## ZrFeCoSi [P4222]
PBEsol results
energy of formation: -0.41 eV per atom